{"compound": "Sr2CaPN", "space_group": "P4/mmm", "system": "mobile holes (h⁺)", "method": "HSE06+SOC", "Seebeck coefficient α for a doping density of 1e+18/cm³ at 600 K [μV K⁻¹]": 548, "Seebeck coefficient α for a doping density of 1e+19/cm³ at 600 K [μV K⁻¹]": 352, "Seebeck coefficient α for a doping density of 1e+20/cm³ at 600 K [μV K⁻¹]": 177, "Seebeck coefficient α for a doping density of 1e+21/cm³ at 600 K [μV K⁻¹]": 66}